cubic Ni2PdTe4 (Fd-3m, #227) by PBEsol => bulk modulus 91 GPa
CuAl5S8 (F-43m) by r2SCAN => bulk modulus 98 GPa
cubic Pr12Ni6Ga (Im-3, #204) by r2SCAN => bulk modulus 47 GPa
orthorhombic Y2B3C2 (Cmmm, #65) by r2SCAN => bulk modulus 155 GPa
δ-Pd2Al3 (P-3m1, #164) by r2SCAN => bulk modulus 141 GPa
monoclinic Sc5SnS4 (C2/m, #12) by r2SCAN => bulk modulus 90 GPa
Na2HgPb (Cmcm) by r2SCAN+rVV10 => bulk modulus 21 GPa
hexagonal GdFe4B (P6/mmm, #191) by r2SCAN => bulk modulus 146 GPa
hexagonal Zr5Ir3 (P63/mcm, #193) by r2SCAN => bulk modulus 168 GPa
monoclinic Cu2HgSiTe3Se (Cm, #8) by r2SCAN+rVV10 => bulk modulus 59 GPa
Ba2ZnAs2 (Ibam) by PBEsol => bulk modulus 42 GPa
Cu2HfGa (P63/mmc) by r2SCAN+rVV10 => bulk modulus 153 GPa
Y6Ir5 (Immm) by r2SCAN => bulk modulus 117 GPa
Hg7Cd24PtTe32 (Cmm2) by r2SCAN+rVV10 => bulk modulus 43 GPa
Na2AgIn3 (Cm) by r2SCAN+rVV10 => bulk modulus 33 GPa
double perovskite Ca2InOsO6 by r2SCAN => bulk modulus 166 GPa
tetragonal ZrIr2Si2 (P4/nmm, #129) by r2SCAN => bulk modulus 223 GPa
hexagonal CaNi3ZnAl (P-6m2, #187) by LDA => bulk modulus 128 GPa
hexagonal LiPt3B (P-62m, #189) by PBEsol => bulk modulus 202 GPa
ZnGeAsP (I212121) by r2SCAN => bulk modulus 77 GPa
trigonal MnFe2Co3 (P-3m1, #164) by r2SCAN => bulk modulus 206 GPa
orthorhombic BaAl2Si2 (Pnma, #62) by r2SCAN => bulk modulus 62 GPa
orthorhombic Pr2Ti3O8Br2 (Pbcn, #60) by r2SCAN => bulk modulus 86 GPa
orthorhombic Na2FeCl4 (Pbam, #55) by r2SCAN+U+rVV10 => bulk modulus 34 GPa
monoclinic SbTeSe (C2/m, #12) by r2SCAN+D4 => bulk modulus 24 GPa
orthorhombic TaW5 (Cmmm, #65) by r2SCAN => bulk modulus 301 GPa
triclinic Sc4Zr3O12 (P-1, #2) by r2SCAN+rVV10 => bulk modulus 197 GPa
Zn2GeSiN4 (P21) by r2SCAN => bulk modulus 200 GPa
Ba3SrTa2O9 (P-3m1) by r2SCAN => bulk modulus 109 GPa
tetragonal Cu2BeSnS4 (I-4, #82) by r2SCAN+rVV10 => bulk modulus 86 GPa
rhombohedral Sr7CaMn4Fe4O24 (R3m, #160) by r2SCAN+U => bulk modulus 160 GPa
rhombohedral CoSc7Br12 (R-3, #148) by r2SCAN+rVV10 => bulk modulus 29 GPa